{"formula": "orthorhombic BiSc2RuO8", "sg": "#65", "xc": "HSE06", "largest absolute integrated magnetization in any Ru atomic sphere [Bohr magnetons]": 0.60}